Formula	Space group	Case	Theory	Seebeck coefficient at 300 K and an electron concentration of 10²⁰ cm⁻³ with a scattering rate proportional to the density of states [μV/K]	Seebeck coefficient at 300 K and a hole concentration of 10²⁰ cm⁻³ (scattering rate proportional to the DOS) [μV/K]
trigonal Hf4Te3Se3S2	P3m1	temperature: 300, bands: hse06, doping: 20	Boltzmann transport with scattering in proportion to the density of states (r2SCAN's bands fitted to HSE06's, with spin-orbit coupling)	-80	44
orthorhombic Ac2BiO2	Cmce	temperature: 300, bands: hse06, doping: 20	Boltzmann transport with scattering in proportion to the density of states (r2SCAN's bands fitted to HSE06's, with spin-orbit coupling)	-166	156
cubic Mg3PbO	Pm-3m	temperature: 300, bands: hse06, doping: 20	Boltzmann transport with scattering in proportion to the density of states (r2SCAN's bands fitted to HSE06's, with spin-orbit coupling)	-20	11
monoclinic Hf4Te3Se5	Pm	temperature: 300, bands: hse06, doping: 20	Boltzmann transport with scattering in proportion to the density of states (r2SCAN's bands fitted to HSE06's, with spin-orbit coupling)	-24	42